ωB97X-D3(BJ) predicts that gaseous TaCl2(OMe) (name: dichloro(methoxo)tantalum) has a Ta–Cl distance (center to ligand) of 2.276 angstrom, a Ta–O separation of 1.822 angstrom, a bond angle ∠(Cl–Ta–Cl) of 123 deg and a θ(Cl–Ta–O) of 119 deg.
ωB97X-D3(BJ) predicts that the post-reactive complex for TaCl5 + Si2Cl6 → Ta(SiCl3)Cl4 + SiCl4 (silylation, gas phase) (singlet) has a Ta–Cl distance (bond broken in the reaction) of 4.01 angstrom, a Mayer bond index of the Ta-Cl bond that the reaction cleaves of 0.03, a breaking Si–Si bond length of 4.42 angstrom, a Mayer bond order of the breaking Si–Si bond of 0.00, a d(Ta–Si) for the bond formed by the reaction of 2.56 angstrom and a Mayer bond order of the Ta–Si bond formed in the reaction of 0.87.